First-principles data

the gas-phase reaction RhF3 + NH3 → RhF2(NH2) + HF; ωB97M-V (remark: not checked against measurements; the saddle lies below the separated products; unsure, as CCSD(T) disagrees; the reactants first form a complex; the barrier from the reactants' complex may be much higher); Δ‡H (one step, 298 K, from separated reactants): -65.4 kJ mol⁻¹; activation Gibbs energy ΔG‡ at 298 K and 1 bar for a single step, with separated reactants as the zero of energy: -20 kJ mol⁻¹; activation Gibbs energy ΔG‡ at 500 K and 1 bar for a single step, with separated reactants as the zero of energy: 12 kJ mol⁻¹; activation Gibbs energy ΔG‡ at 700 K and 1 bar for a single step, with separated reactants as the zero of energy: 43 kJ mol⁻¹; entropy of activation at 298 K and 1 bar (elementary step, from separated reactants): -154 J/(mol K)
NiAl (space group Pm-3m), Ga on Ni's site; PBEsol + defect scattering theory (remark: not checked against measurements); residual resistivity per atomic percent in the dilute limit: 2.45 μΩ cm per at.%
gaseous AlMe2(NEt2), name: (diethylamido)dimethylaluminium; ωB97M-V without VV10//ωB97X-D3(BJ) (remark: not checked against measurements); mean static electronic polarisability: 16.6 Å^3
aqueous half-reaction [VOF2(OH)(H2O)2] + e⁻ ⇌ [VOF2(OH)(H2O)]⁻ + H2O; PBE0-D3(BJ)/SMD//B3LYP-D4 with no outer waters and a literature proton hydration energy (remark: the same calculation in ωB97M-V/SMD missed its lab check; the method's mean absolute error on like measurements is 0.38 V); standard-state reduction potential referenced to SHE: 0.75 V